DFT results

[ωB97X-D3(BJ)] gaseous InCl3(AsH3)⁺, doublet, in loosely held pieces, cation of: (arsine)trichloroindium (remark: DFT may falsely share the charge between the ion's pieces): shortest In-Cl distance = 2.237 Å, In-As distance = 3.844 Å
[ωB97X-D3(BJ)] gaseous InCl3(PH3)⁺, doublet, in loosely held pieces, cation of: trichloro(phosphine)indium (remark: DFT may falsely share the charge between the ion's pieces): shortest In-Cl distance = 2.236 Å, In-P distance = 3.765 Å